Computed values

[MS0] CaCu4SbAs (Cmmm) (remark: doubtful: it includes the strain energy of another functional's geometry): ΔE_mix vs. P42/mnm CaCu4Sb2 and P42/mnm CaCu4As2 = 11.18 meV/atom